DFT results

Within PBEsol ΔSCF on r2SCAN geometries, P on Si's site next to S on C's site in 4H-SiC (P63mc) (4H polytype, charge +1, on the Si site with 4 C at 1.88 to 1.89 Å and the C site with 4 Si at 1.88 to 1.90 Å, atom: S with 3 Si at 2.14 to 2.15 Å and 1 P at 2.63 Å, part of the defect) (remark: such values missed their lab check, which had only other elements) is found to have a S 2p core-level binding energy shift relative to substitutional S on the C site in charge state +2 of -1.19 eV.

Within HSE06 ΔSCF on r2SCAN geometries, sulfur replacing oxygen neighboring lutetium replacing hafnium (S_O–Lu_Hf) in monoclinic HfO2 (charge +3, on the O site with 3 Hf at 2.04 to 2.14 Å, atom: S with 2 O at 1.58 to 1.61 Å, 3 Hf at 2.44 to 3.08 Å and 1 Lu at 2.79 Å, part of the defect) (remark: such values missed their lab check, which had only other elements) is found to have a S 2p core-level binding energy shift relative to substitutional S on the O site in charge state 0 of 6.34 eV.

Within r2SCAN ΔSCF, a zinc–sulfur divacancy (V_Zn–V_S) in sphalerite (ZnS) (charge 0, atom: S with 3 Zn at 2.25 to 2.27 Å, 2.2 Å from the defect) (remark: such values missed their lab check, which had only other elements) is found to have a ΔE_B(S 2p) relative to the perfect crystal of -0.92 eV, an initial-state contribution to the S 2p core-level shift relative to the perfect crystal of -0.97 eV and a final-state term of the S 2p CLS (referenced to the defect-free bulk) of 0.05 eV.